Simulation summary

When triclinic ZnGaAlTe₂Se₂ in No. 1 is calculated with r2SCAN + SOC, the undoped Seebeck coefficient (best conducting, 900 K) is 68 μV/K, the undoped Seebeck coefficient (second, 900 K) is -305 μV/K and the undoped Seebeck coefficient (third, 900 K) is -612 μV/K. When Tl2CdGeTe4 in I-42m is calculated with r2SCAN + SOC (remark: The undoped crystal's own electrons and holes change the coefficient by 10 μV/K or more up to 10¹⁹ per cm³ at 600 K and up to 10¹⁹ at 900 K, and the second set's often at heavier doping and lower temperature too. Those values, of which some even have their sign reversed, hang on the gap, and on giving electrons and holes the same relaxation time. r2SCAN usually makes a gap too narrow. HSE06 gives these bands a gap of 0.59 eV), the undoped Seebeck coefficient (300 K) is -255 μV/K, the undoped Seebeck coefficient (600 K) is -146 μV/K and the undoped Seebeck coefficient (900 K) is -119 μV/K. When orthorhombic nickel monophosphide in No. 61 is calculated with HSE06 + SOC, the undoped Seebeck coefficient (a, 300 K) is -9 μV/K, the undoped Seebeck coefficient (a, 600 K) is -22 μV/K, the undoped Seebeck coefficient (a, 900 K) is -35 μV/K, the undoped Seebeck coefficient (b, 300 K) is -2 μV/K, the undoped Seebeck coefficient (b, 600 K) is -1 μV/K and the undoped Seebeck coefficient (b, 900 K) is 4 μV/K. We ran r2SCAN + SOC on YPtAs in P63/mmc (remark: The undoped crystal's own electrons and holes change the coefficient by 10 μV/K or more up to 10²¹ per cm³ at 300 K, up to 10²¹ at 600 K and up to 10²¹ at 900 K, and the second set's often at heavier doping and lower temperature too. Those values, of which some even have their sign reversed, hang on the overlap, and on giving electrons and holes the same relaxation time. r2SCAN can close a real gap) and found that its undoped Seebeck coefficient (a, 300 K) is 4 μV/K, its undoped Seebeck coefficient (a, 600 K) is 10 μV/K, its undoped Seebeck coefficient (a, 900 K) is 18 μV/K, its undoped Seebeck coefficient (c, 300 K) is -22 μV/K, its undoped Seebeck coefficient (c, 600 K) is -42 μV/K and its undoped Seebeck coefficient (c, 900 K) is -56 μV/K. We ran HSE06 + SOC on CrB-type vanadium monoboride in No. 63 and found that its undoped Seebeck coefficient (a, 300 K) is -15 μV/K, its undoped Seebeck coefficient (a, 600 K) is -25 μV/K, its undoped Seebeck coefficient (a, 900 K) is -32 μV/K, its undoped Seebeck coefficient (b, 300 K) is -23 μV/K, its undoped Seebeck coefficient (b, 600 K) is -41 μV/K and its undoped Seebeck coefficient (b, 900 K) is -52 μV/K. When cubic Sc-Pt-Bi compound ScPtBi in No. 216 is calculated with HSE06 + SOC, the undoped Seebeck coefficient (300 K) is 4 μV/K, the undoped Seebeck coefficient (600 K) is 8 μV/K and the undoped Seebeck coefficient (900 K) is 6 μV/K. When CaRu2As2 in I4/mmm is calculated with r2SCAN + SOC (remark: The undoped crystal's own electrons and holes change the coefficient by 10 μV/K or more up to 10²¹ per cm³ at 300 K, up to 10²¹ at 600 K and up to 10²¹ at 900 K, and the second set's often at heavier doping and lower temperature too. Those values, of which some even have their sign reversed, hang on the overlap, and on giving electrons and holes the same relaxation time. r2SCAN can close a real gap. HSE06 gives these bands no gap), the undoped Seebeck coefficient (a, 300 K) is -1 μV/K, the undoped Seebeck coefficient (a, 600 K) is -3 μV/K, the undoped Seebeck coefficient (a, 900 K) is -3 μV/K, the undoped Seebeck coefficient (c, 300 K) is -2 μV/K, the undoped Seebeck coefficient (c, 600 K) is -3 μV/K and the undoped Seebeck coefficient (c, 900 K) is -5 μV/K. We ran HSE06 + SOC on monoclinic silicon monoarsenide and found that its undoped Seebeck coefficient (best conducting, 900 K) is 284 μV/K, its undoped Seebeck coefficient (second, 900 K) is -457 μV/K and its undoped Seebeck coefficient (third, 900 K) is -886 μV/K. We ran r2SCAN + SOC on Ni3Ti-type HfPt₃ (remark: The undoped crystal's own electrons and holes change the coefficient by 10 μV/K or more up to 10²⁰ per cm³ at 300 K, up to 10²¹ at 600 K and up to 10²¹ at 900 K, and the second set's often at heavier doping and lower temperature too. Those values, of which some even have their sign reversed, hang on the overlap, and on giving electrons and holes the same relaxation time. HSE06 gives these bands no gap) and found that its undoped Seebeck coefficient (a, 300 K) is 8 μV/K, its undoped Seebeck coefficient (a, 600 K) is 18 μV/K, its undoped Seebeck coefficient (a, 900 K) is 39 μV/K, its undoped Seebeck coefficient (c, 300 K) is -23 μV/K, its undoped Seebeck coefficient (c, 600 K) is -40 μV/K and its undoped Seebeck coefficient (c, 900 K) is -43 μV/K. When Sr3Mg2Cu2Sb4 in P-3m1 is calculated with HSE06 + SOC, the undoped Seebeck coefficient (300 K) is 346 μV/K, the undoped Seebeck coefficient (600 K) is 153 μV/K and the undoped Seebeck coefficient (900 K) is 90 μV/K. When Mg2TiIr5B2 in P4/mbm is calculated with r2SCAN + SOC (remark: The undoped crystal's own electrons and holes change the coefficient by 10 μV/K or more up to 10²¹ per cm³ at 300 K, up to 10²¹ at 600 K and up to 10²¹ at 900 K, and the second set's often at heavier doping and lower temperature too. Those values hang on the overlap, and on giving electrons and holes the same relaxation time. r2SCAN can close a real gap), the undoped Seebeck coefficient (a, 300 K) is 0 μV/K, the undoped Seebeck coefficient (a, 600 K) is 1 μV/K, the undoped Seebeck coefficient (a, 900 K) is 3 μV/K, the undoped Seebeck coefficient (c, 300 K) is 10 μV/K, the undoped Seebeck coefficient (c, 600 K) is 17 μV/K and the undoped Seebeck coefficient (c, 900 K) is 26 μV/K. When Ag9GaS6 in P1 is calculated with HSE06 + SOC, the undoped Seebeck coefficient (best conducting, 600 K) is -611 μV/K, the undoped Seebeck coefficient (best conducting, 900 K) is -432 μV/K, the undoped Seebeck coefficient (second, 600 K) is -581 μV/K, the undoped Seebeck coefficient (second, 900 K) is -406 μV/K, the undoped Seebeck coefficient (third, 600 K) is -585 μV/K and the undoped Seebeck coefficient (third, 900 K) is -405 μV/K.